Computed values

Experimentally, bulk ScAl2 (C15 (Cu2Mg type), Fd-3m) has a band gap of 0 eV (a metal, no gap). Within hybrid DFT (HSE06), the (10-10) surface plane of hexagonal ScAl2 intermetallic [P63/mmc] (9.2 Å slab) is found to have a calculated band gap of 0.00 eV.
Within HISS, monoclinic Co4PdPt2Mn2 intermetallic [C2/m] (remark: doubtful: it includes the strain energy of another functional's geometry) is found to have an energy of mixing from Co4Pd3Mn2 and Co4Pt3Mn2 in the C2/m structure of -7.927 meV/atom.